At the r²SCAN+rVV10 level, CuGe2BP4 (space group #82) shows an enthalpy of formation of -0.15 eV atom⁻¹.

At the a learned potential, on slabs that it relaxed and DFT didn't level, LiGe4Se (space group #164) shows a Wulff-averaged surface energy from slabs optimized by a machine learning interatomic potential without DFT relaxation of 0.46 J m-2, a fractional contribution of the dominant facet family to the Wulff surface area, using MLFF-relaxed rather than DFT-relaxed slabs of 67 %, an equilibrium morphology flatness from MLFF-optimised slabs without DFT re-optimisation of 3.93, an elongation of the equilibrium crystal shape from slabs relaxed with a machine-learned potential rather than DFT of 1 and a Wulff particle sphericity Ψ (surface slabs relaxed by a machine-learning force field, not DFT) of 0.68.

At the DFT-r2SCAN level, Ga14RhSiN16 (space group #8) shows a maximum on-site magnetic moment of 1.57 μ_B, a spontaneous magnetization of 0.00 T and an energy of the lowest non-ferromagnetic order relative to the ferromagnetic state of -3 meV per magnetic atom.

According to r²SCAN+rVV10, K16Zn8OTe15 (space group #31) has a compression modulus of 20 GPa.

According to constrained RPA (on r²SCAN's bands without spin), NiHf(BO3)2 (space group #148) (bands: r2scan) has a U_cRPA (frontier d bands) of 4.5 eV, a cRPA Hund's coupling J for the frontier d bands of 0.61 eV, a correlation strength U/W of the frontier d bands from constrained RPA of 10.06 and an energy needed to transfer an electron from one ion to another, normalized by its orbitals' broadening from hopping of 13.20.

At the r²SCAN+rVV10 level, the (11-26) surface of TeF6 (space group R-3) shows a surface energy γ of 0.13 J m-2.

According to r²SCAN+rVV10, KY2AgTe4 (space group Cmcm) has a magnetization M of 0.00 μ_B/atom.

At the DFT-r2SCAN level, the (10-10) surface of MnNi5Ge3 (space group #193) shows a WF of 4.79 eV.

According to r²SCAN+rVV10, K4Zn4H6Te3 (space group #36) has an enthalpy of formation of -0.45 eV atom⁻¹.

At the r²SCAN+rVV10 level, the (10-11) surface of Hf2AlN MAX phase (space group #194) shows a WF of 4.04 eV.

At the DFT-r2SCAN level, the (110) surface of Fe8Ga (space group #139) shows a surface energy γ of 2.16 J m-2.

According to DFT-r2SCAN, NaTaW2N4 (space group #194) has a ρ_calc of 12.29 g/cm³, a decomposition energy ΔE_d (compound minus competing phases) of -34 meV/atom, a cohesive energy E_c of 6.35 eV atom⁻¹ and a DOS at E_F of 0.07 per eV per atom.